We ran DFT-PBE on VNiP in F-43m (+1.2% shear strain between [001] and [110]) and found that its magnetic moment per atom is 0.59 μB per atom.